According to r2SCAN, BNbO$_{4}$ [F$\bar{4}$3m] (remark: doubtful) has a hole effective mass (harmonic mean over directions) of 2.094 m0.

According to PBEsol, ordered Ga$_{0.625}$In$_{0.375}$N [P3m1] has a hole effective mass (harmonic mean over directions) of 0.297 m0.

According to LDA, AgTe$_{2}$Y [P2/m] has a hole effective mass (harmonic mean over directions) of 0.196 m0.

According to r2SCAN+D4, CuLi$_{2}$P [F$\bar{4}$3m] has a hole effective mass (harmonic mean over directions) of 0.256 m0.

According to r2SCAN, Pb2Mn2S3Te [Pm] (remark: not the ground state; doubtful) has a hole effective mass (harmonic mean over directions) of 0.396 m0.

At the TASK level, GaI$_{3}$Na$_{2}$ [Immm] shows a hole effective mass (harmonic mean over directions) of 0.636 m0.

According to r2SCAN, Cd$_{3}$SSe$_{2}$TeZn [Cm] has a hole effective mass (harmonic mean over directions) of 0.272 m0 and an alloy formation enthalpy from the Cm parent compounds Zn$_{4}$SSe$_{2}$Te and Cd$_{4}$SSe$_{2}$Te of 14.82 meV atom⁻¹.

According to PBEsol, AsKP$_{2}$Zn$_{4}$ [P4/mmm] (remark: doubtful: the gap is so narrow that the bands may be inverted) has a hole effective mass (harmonic mean over directions) of 0.502 m0.

At the LDA+U level, AlBSe$_{4}$Zn [I$\bar{4}$] shows a hole effective mass (harmonic mean over directions) of 0.850 m0.

According to LMBJ, IrNaSSe [R3m] has a hole effective mass (harmonic mean over directions) of 1.128 m0.

According to mBEEF, CaMg5Sb4 [P-3m1] has a hole effective mass (harmonic mean over directions) of 0.246 m0.

At the LDA level, PdS$_{4}$SeSn$_{2}$Te [P1] shows a hole effective mass (harmonic mean over directions) of 0.423 m0.

According to WC, BaCdO$_{2}$ [P3$_{1}$21] (remark: doubtful) has a hole effective mass (harmonic mean over directions) of 4.839 m0.

According to PBEsol, SrSnTe2 [Cm] has a hole effective mass (harmonic mean over directions) of 0.132 m0.

At the LDA level, Ca$_{2}$H$_{6}$Mg [P$\bar{3}$m1] shows a hole effective mass (harmonic mean over directions) of 0.354 m0.

At the HSE06 level, AsO$_{6}$Ra$_{2}$Y [Fm$\bar{3}$m] (remark: doubtful) shows a hole effective mass (harmonic mean over directions) of 1.726 m0.

At the PBEsol level, Al$_{3}$AsPSb [Imm2] shows a hole effective mass (harmonic mean over directions) of 0.239 m0, a Hill-averaged shear modulus G$_{H}$ of 36.79 GPa, a polycrystalline Young's modulus (Hill) of 93.75 GPa, a Hill-averaged Poisson ratio of 0.274 and an empirically estimated Vickers hardness of 5.555 GPa.

At the r2SCAN+D3(BJ)-ATM level, MgCdZn2SeS3 [Cm] shows a hole effective mass (harmonic mean over directions) of 0.477 m0 and an alloy formation enthalpy from the I$\bar{4}$2m parent compounds MgCdZn$_{2}$Se$_{4}$ and MgCdZn$_{2}$S$_{4}$ of 4.165 meV atom⁻¹.

According to LDA, Mg3Hg2ZnSe6 [P3m1] (remark: doubtful: the gap is so narrow that the bands may be inverted) has a hole effective mass (harmonic mean over directions) of 0.125 m0.

At the r2SCAN level, ordered CaS$_{0.2}$Te$_{0.8}$ [I$\bar{4}$m2] (remark: doubtful) shows a hole effective mass (harmonic mean over directions) of 1.970 m0.

At the PBEsol level, Cu2ZnI4 [P-42m] shows a hole effective mass (harmonic mean over directions) of 0.537 m0, a Hill-averaged shear modulus G$_{H}$ of 13.73 GPa, a polycrystalline Young's modulus (Hill) of 35.40 GPa, a C$_{11}$ of 39.30 GPa, a C$_{12}$ of 21.54 GPa and a C$_{13}$ of 22.94 GPa.

At the mTASK level, MgPb$_{2}$S$_{2}$Se [Immm] shows a hole effective mass (harmonic mean over directions) of 0.265 m0.

According to PBEsol, As$_{2}$BaCdSr [Cmc2$_{1}$] has a hole effective mass (harmonic mean over directions) of 0.234 m0, a Hill-averaged shear modulus G$_{H}$ of 25.36 GPa, a polycrystalline Young's modulus (Hill) of 63.24 GPa, a Hill-averaged Poisson ratio of 0.247 and a longitudinal sound velocity v$_{l}$ (polycrystalline) of 3.704 km s⁻¹.

At the r2SCAN level, CdMgSSe$_{2}$TeZn$_{2}$ [Pm] shows a hole effective mass (harmonic mean over directions) of 0.339 m0, a highest Gamma-point phonon wavenumber of the calculated cell of 302.4 1/cm and an alloy formation enthalpy from the Pm parent compounds MgZn$_{2}$CdS$_{2}$Se$_{2}$ and MgZn$_{2}$CdTe$_{2}$Se$_{2}$ of 20.16 meV atom⁻¹.

At the r2SCAN+SOC level, N$_{4}$Sn$_{3}$ [Pnma] (remark: doubtful) shows a hole effective mass (harmonic mean over directions) of 1.084 m0.

At the r2SCAN level, HfS$_{4}$Sn [Pnc2] shows a hole effective mass (harmonic mean over directions) of 0.376 m0, a highest Gamma-point phonon wavenumber of the calculated cell of 380.8 1/cm and an alloy formation enthalpy from the Pbcn parent compounds SnS$_{2}$ and HfS$_{2}$ of 10.53 meV atom⁻¹.

According to LDA+U, F$_{8}$MgNbO$_{2}$V [Cm] (remark: doubtful) has a hole effective mass (harmonic mean over directions) of 7.090 m0.

According to AM05, Al$_{2}$InNP$_{2}$ [Imm2] (remark: doubtful) has a hole effective mass (harmonic mean over directions) of 0.271 m0.

At the PBEsol level, BrClCuLi$_{4}$P [Imm2] shows a hole effective mass (harmonic mean over directions) of 0.835 m0.

According to AM05, Al$_{2}$Se$_{5}$ [I4/m] has a hole effective mass (harmonic mean over directions) of 0.761 m0, a Hill-averaged shear modulus G$_{H}$ of 21.41 GPa, a polycrystalline Young's modulus (Hill) of 47.60 GPa, a C$_{11}$ of 49.44 GPa and a C$_{12}$ of -13.17 GPa.

At the PBEsol level, BaO$_{3}$SSr$_{5}$Te$_{2}$ [Cm] shows a hole effective mass (harmonic mean over directions) of 0.392 m0, a Hill-averaged shear modulus G$_{H}$ of 24.03 GPa, a polycrystalline Young's modulus (Hill) of 62.19 GPa, a Hill-averaged Poisson ratio of 0.294 and a longitudinal sound velocity v$_{l}$ (polycrystalline) of 4.075 km s⁻¹.

According to rev-vdW-DF2, AlIn$_{4}$P$_{4}$Sb [P1] has a hole effective mass (harmonic mean over directions) of 0.119 m0.